Computed values

CdBeSe₂ [Pna2₁, No. 33]
functional: r2SCAN
r2SCAN-calculated ε_inf: 6.08

AlTi₂Se₄ [C2/m, No. 12]
functional: r²SCAN+rVV10
formation energy: -1.17 eV per atom

RbGa₃O₅ [P2₁2₁2₁, No. 19]
functional: HSE06
theoretical Eg (direct): 4.17 eV
theoretical Eg (with SOC): 4.17 eV

LiZnGe₃N₅ [P2₁, No. 4]
functional: HSE06
theoretical band gap: 3.36 eV

LiAg₅Br₆ [P3m1, No. 156]
functional: r²SCAN+D4, harmonic
lowest optical phonon frequency ω_opt(Γ) in r2SCAN (< 0 if imaginary): 6 1/cm
highest Γ-point phonon frequency without LO-TO splitting (r2SCAN): 255 1/cm
DFT (r2SCAN) frequency of the lowest-lying period-doubling lattice mode (imaginary taken as negative): -14 1/cm
phonon ω_min (r2SCAN, negative if imaginary, else 0): -14 1/cm
ω_max (r2SCAN): 310 1/cm

Fe₃CoAs₈ [P2/m, No. 10]
functional: r2SCAN
bulk modulus B: 131 GPa

AgGa₃Te₅ [P2₁3, No. 198]
functional: r²SCAN+rVV10
ρ_calc: 5.89 g/cc
atomization energy per atom: 3.07 eV per atom

Fe₂O(NO₃)₄ [C2/c, No. 15], (11-1) slab
functional: r²SCAN+U+rVV10
surface formation energy: 0.10 J m-2

ScAl9N10 [P3m1]
functional: r2SCAN
ρ_calc: 3.35 g/cc
signed distance to the hull of all other phases (positive above): 56 meV atom⁻¹
atomization energy per atom: 5.84 eV per atom

Y₂MgB₄O₁₀ [P2₁/c, No. 14]
functional: r2SCAN
shear modulus: 127 GPa
Young's modulus: 314 GPa

MoIn₃₁Sn₁₆SbTe₁₅ [P1, No. 1], (001) slab
functional: r²SCAN+rVV10
surface formation energy: 0.59 J m-2

HfTi₄C₄As [P-6m2, No. 187], rich: C
functional: r2SCAN
surface energy γ of the lowest-energy face in its most stable termination at the carbon-rich limit: 0.58 J m-2
C-rich-limit work function ϕ of the energetically favoured termination of the easiest-to-form face: 5.47 eV

PdHf₇O₁₆ [C2/c, No. 15]
functional: r2SCAN
shear modulus: 80 GPa
Young's modulus: 210 GPa

Sc₃Nb₂C₄ [R-3m, No. 166]
functional: r2SCAN
volume per atom: 13.3 Å3/atom

YAl₃C₃ [Pnma, No. 62]
functional: HSE06
theoretical Eg (direct): 0.92 eV
theoretical Eg (with SOC): 0.76 eV

CaHf₇C₄N₄ [R3m, No. 160], (01-12) slab
functional: r2SCAN
r²SCAN adsorption energy E_ads of molecularly adsorbed CH₄: -0.13 eV

Cu₇InAl₆O₁₄ [P6₃/m, No. 176]
functional: r2SCAN
formation energy: -2.12 eV per atom

indium antimonide-I, (110) slab
functional: r2SCAN
remark: on (110), C next to In, H to In and Sb
kinetic barrier to dissociative adsorption of CH₄ gas with the r2SCAN meta-GGA: 2.16 eV

Sc2Co3Ga [P-3m1]
functional: r2SCAN
ρ_calc: 6.65 g/cc
signed distance to the hull of all other phases (positive above): 121 meV atom⁻¹
atomization energy per atom: 4.47 eV per atom
N(EF): 0.43 per eV per atom

Mo₄Cr₄Re₄Si₂₃ [C2, No. 5]
functional: r2SCAN
volume per atom: 12.8 Å3/atom

Y7Ni22 [Fm-3m]
functional: r2SCAN
formation energy: -0.30 eV per atom

Pd₃Sn₂Ge [P2₁/c, No. 14]
functional: r2SCAN
shear modulus: 37 GPa
Young's modulus: 101 GPa

LiVO₂(OH)₂ [C2/c, No. 15]
functional: HSE06
theoretical band gap: 4.54 eV

Al15Ti8IrO40 [Pm]
functional: HSE06
net magnetic moment μ: 0.00 Bohr magnetons per atom